Computed values

ωB97M-V with measured sublimation enthalpies gives the reaction Ir(cod)Cp(g) + 26 H2O(g) → Ir(s) + 13 CO2(g) + 69/2 H2(g) (cod: 1,5-cyclooctadiene) (remark: this method missed its lab check) a reaction enthalpy at 298 K of 10.71 eV.
ωB97M-V with measured sublimation enthalpies and rev-vdW-DF2's formation energy of the solid predicts that the reaction ScCp2Cl(g) + 12 Al(CH3)2Cl(g) → Al3Sc(s) + 2 AlCp(g) + 6 Al(CH3)Cl2(g) + AlCl(g) + 18 CH3(g) (remark: this method missed its lab check) has a reaction enthalpy at 298 K of 36.83 eV.
detailed balance with unit sticking on RPBE//rev-vdW-DF2 gives adsorbed atomic F on Al-terminated RuAl(100) (remark: the same calculation in rev-vdW-DF2 missed its lab check on binding energies) a log10 of the desorption rate constant in s⁻¹ (200 °C) of -44.3, a log10 of the desorption rate constant in s⁻¹ (300 °C) of -34.1 and a log10 of the desorption rate constant in s⁻¹ (400 °C) of -26.9.
LAK on r²SCAN geometries gives an In atom (neighbours O at 2.01, 2.11, 2.11 and 2.19 Å; nearest metal In at 3.05 Å; 2.18 Å from the defect) with the most spin in its sphere at an O vacancy (charge +1; the missing O was bonded to 4 In; nearest metals In at 2.2 Å, In at 2.2 Å, In at 2.3 Å, In at 2.3 Å and In at 3.4 Å) in amorphous indium gallium zinc oxide with an atomic ratio of In:Ga:Zn = 10:1:1 (remark: not checked against measurements; a learned potential made the glass; it may ionize in a larger cell; the isotropic part lacks core polarization; this form is never the stable one in HSE06) an isotropic ¹¹⁵In hyperfine coupling of 1476 MHz, a principal ¹¹⁵In hyperfine value (smallest in size) of 1423 MHz, a principal ¹¹⁵In hyperfine value (middle in size) of 1426 MHz and a principal ¹¹⁵In hyperfine value (largest in size) of 1579 MHz.
ωB97M-V/SMD//B3LYP-D4 predicts that the intermediate in the aqueous cleavage of the Si-F bond of Si(OH)3-F by water (3 further explicit waters, in pure water, associative path; at this point: adduct) has a Si-F Wiberg bond order (bond to the leaving group) of 0.48, an intrinsic atomic orbital charge on the central Si of 1.92 e and an intrinsic atomic orbital charge on the leaving F of -0.66 e.
PBEsol on r²SCAN+rVV10 geometries gives a polar o-phase (Pca21) HfO2 (001) film with 6 layers of metal ions and vacuum on both sides ([001] polar axis, 1×2 in-plane cell, 2 × (OH⁻ added to the positive side, H⁺ to the negative side), 2 × Hf→Sm substitution and 1 × O vacancy in each 52 Å² cell, dopants at mid-thickness) (remark: not checked against measurements; the doped film is only metastable; sensitive to the arrangement of H; its sign can depend on which middle layer the dopants took) a change on doping in the vacuum-level step (polarization's positive face minus polarization's negative face) of -1.38 eV.
r²SCAN predicts that a Si dangling bond (backed by two Ge and one O) with added O near the interface of HfO2/SiO2 on Si0.75Ge0.25(001) strained to Si (0.4 Å into the Si0.75Ge0.25 from interface 4, the lower (001) face of Si0.75Ge0.25 against SiO2) (remark: one site in one model; shallow levels aren't counted; a lower structure may be missing; the passivant also bonds to other atoms; includes a wider rearrangement of the stack) has a stable charge across the gap of Si0.75Ge0.25 of -1 e.
r²SCAN+rVV10 gives a 6-atom Ru cluster on bare monoclinic ZrO2(-111) (lowest flat-lying form) (remark: the flat form isn't level) a shortest Ru-Ru distance within the cluster of 2.25 Å, a shortest distance to a surface O atom of 2.02 Å, a net Bader charge on the cluster of 0.46 e, a net Hirshfeld spin moment on the cluster of 1.8 μB and an adhesion energy against the free cluster frozen in this shape (positive if bound) of 7.76 eV.
HSE06-D3(BJ)//r²SCAN+rVV10 predicts that the reaction Zr(acac)3* + F* + Hacac(g) → Zr(acac)4* + HF(g) at a top Zr atom (originally bonded to 6 F) on β-phase ZrF4(-111) (1.80 nm^2 surface supercell) (remark: not checked against measurements; a state may be metastable) has a reaction energy of the ligand's uptake of 0.54 eV.
r²SCAN predicts that Cu (space group Fm-3m) (in compression along [111], other stresses relaxed) has a transverse strain (along [1-10], at 0.8% compressive strain) of 0.2 %, a transverse strain (along [1-10], at 2% compressive strain) of 0.6 %, a transverse strain (along [1-10], at 4% compressive strain) of 1.2 %, a transverse strain (along [1-10], at 6% compressive strain) of 2.0 %, a transverse strain (along [1-10], at 8% compressive strain) of 3.0 % and a transverse strain (along [1-10], at 10% compressive strain) of 4.2 %.
r²SCAN+rVV10 predicts that the reaction Al* + 3 F* + H2(g) → AlHF2(g) + HF(g) at the added Al atom (originally bonded to 5 F) on α-AlF3(01-12) carrying one AlF3 adspecies (1.92 nm^2 surface supercell) (remark: this method missed its lab check on which materials etch) has an overall reaction energy per atom removed of 5.14 eV.
binary-encounter-Bethe (BEB) theory on Hartree-Fock orbitals with an ωB97M-V threshold predicts that gaseous ZnCl(NEtMe) (name: chloro(ethylmethylamido)zinc) (remark: not checked against measurements) has an electron-impact ionization rate coefficient (Maxwellian electrons, kT = 2 eV) of 5e-16 m³/s, an electron-impact ionization rate coefficient (Maxwellian electrons, kT = 3 eV) of 3.4e-15 m³/s, an electron-impact ionization rate coefficient (Maxwellian electrons, kT = 5 eV) of 2.1e-14 m³/s and an electron-impact ionization rate coefficient (Maxwellian electrons, kT = 10 eV) of 1.1e-13 m³/s.